According to r²SCAN, NiPtSi2 (Pmn21) has an average nearest-neighbor distance around Pt (CN = 10) of 2.590 Å.